Calculated properties

r2SCAN predicts that the (11-20) surface of RuCo2Ag (P3m1) (7.9 Å film) has a surface energy σ of 1.74 J m-2.
PET-OMat-S (machine-learned potential) gives the (001) surface of Nb4Au (C2/m) (21.7 Å film) a surface energy σ of 1.96 J m-2.